{"formula": "clean Mo(110) surface", "case": "surface Mo atom (bonded to 10 Mo, and to 2 C of the adsorbate; level with the adsorbate-free surface's top heavy atom) beside intact adsorbed Mo(CO)6, 0.89 nm⁻² coverage", "xc": "r2SCAN ΔSCF on r2SCAN+rVV10 geometries", "remark": "its lab check passed, but had no case like this; partly dissociated, with a bond stretched by over 18%", "Mo 3d5/2 BE (vs. EF, one-point calibration to experiment) [eV]": 227.58, "Mo 3d5/2 binding energy shift relative to the substrate peak [eV]": -0.31, "initial-state contribution to the Mo 3d5/2 core-level shift relative to the substrate peak [eV]": -0.24, "screening component of the substrate-referenced molybdenum 3d5/2 binding-energy shift [eV]": -0.07}